Crystal; Symmetry; Case; Theory; Result
Ta2AlNi; Pmm2, #25; at 8 GPa; DFT-PBE; "DOS at EF 0.809 states/eV per atom; avg. Fermi velocity vF 2.597 10⁵ m/s"
RuFe3Sn4; R3, #146; -; DFT (r2SCAN); "DOS at EF 0.491 states/eV per atom; degree of spin polarisation around EF -18.72 %; largest atomic spin magnetic moment 2.183 μB"